Lu-Os-Al compound Lu<sub>2</sub>OsAl<sub>3</sub> in R-3m, no. 166, He<sub>i</sub> / r2SCAN meta-GGA / change of the cell's net moment with one He atom added 0.00 μB